DFT results

According to ωB97X-D3(BJ), the product complex of the gas-phase ligand exchange Mo(N(CH3)2)4 + AlH3 → MoH(N(CH3)2)3 + AlH2(N(CH3)2) (singlet) has a r_Mo–N (bond cleaved in the reaction) of 2.30 Å, a Mo-N Mayer bond order (bond broken by the reaction) of 0.40, a r_Al–H (bond cleaved in the reaction) of 4.01 Å, an Al-H Mayer bond order (bond broken by the reaction) of 0.00, a d(Mo–H) for the bond formed by the reaction of 1.70 Å and a molybdenum-hydrogen bond order from Mayer analysis for the bond that the reaction forms of 0.90. At the r2SCAN-D4//ωB97X-D3(BJ) level, the reactant-complex minimum on the gas-phase potential energy surface for the protolysis GaF3 + CH3C(O)OH → Ga(CH3C(O)O)F2 + HF (singlet) (remark: not checked against measurements) shows an enthalpy change from the free reactants at 298 K of -164.2 kJ mol⁻¹. At the HSE06 on r2SCAN+rVV10 geometries level, Na-doped polar orthorhombic HfO2 (Pca2₁) with Na on 6.25% of cation sites and charge-compensating vacancies on 4.69% of O sites (stress-free, one quasi-random Hf30Na2O61 cell, uniform polarization reversal through the tetragonal structure) (remark: not checked against measurements; the path passes a structure below both polar states; the tetragonal structure is distorted) shows a transition-state energy for polarization switching, relative to the initial polar state of 10.6 meV per formula unit. At the HISS level, magnesium substituting for gallium together with added hydrogen near the amorphous HfO2/amorphous InGaZnO4 interface (3.1 Å into the amorphous InGaZnO4 from interface 1) (remark: one site in one model; its depth differs with its charge; not checked against measurements) shows a ΔE_pass relative to H2 molecules, EF at mid-gap of a-InGaZnO4 (negative = exothermic) of -2.72 eV. According to rev-vdW-DF2, Al–I bond cleavage in surface-bound Al(CH3CH(CH2)CH3)2I, giving adsorbed Al(CH3CH(CH2)CH3)2 and adsorbed I, on Al-terminated D023 ZrAl3(110) has an Al-I bond length in the transition state (breaking bond) of 3.89 Å, an imaginary frequency of the transition state (magnitude, rigid slab) of 23 1/cm, a total net Bader charge of the adsorbed species in the TS geometry of -0.58 e and a ZPE(TS) − ZPE(reactant state) of -0.01 eV. According to PBEsol, lithium- and zirconium-codoped wurtzite GaN, with 12.5% and 25% of cation sites occupied, respectively (stress-free, one quasi-random Ga30Zr12Li6N48 cell, uniform polarization reversal through the layered hexagonal structure) (remark: not checked against measurements) has a transition-state energy for polarization switching, relative to the initial polar state of 130.1 meV per formula unit, an energy of the polarization-reversed state with respect to the starting state, for a fixed dopant arrangement of -2.0 meV per formula unit and a spontaneous polarisation along c, taken as half the switched charge of 107.4 μC/cm². According to transition-state theory with Eckart tunneling on r2SCAN-D4//ωB97X-D3(BJ), the gas-phase abstraction reaction of SnCl2 with SiCl3 to give SnCl and SiCl4 (remark: overstated, as the saddle lies below the reactants) has a log10(k∞/cm³ molecule⁻¹ s⁻¹) at 100 °C of -11.3, a log10(k∞/cm³ molecule⁻¹ s⁻¹) at 200 °C of -12.1, a log10(k∞/cm³ molecule⁻¹ s⁻¹) at 300 °C of -12.6 and a log10(k∞/cm³ molecule⁻¹ s⁻¹) at 400 °C of -13.0. At the r2SCAN+rVV10 level, the band of the antisymmetric deformation of SiH3 bonded to Ge (2 modes per cell) at the reacting site after the step SiH4(g) → SiH3* + H* (at the two atoms of one dimer (bare Ge and bare Ge)) on (001) face of silicon (2×1 structure, rest of the surface covered with H) (2.4 nm² cell) (remark: not checked against measurements; the product may have lower forms) shows an out-of-plane IR intensity per cell of 2.0 km/mol.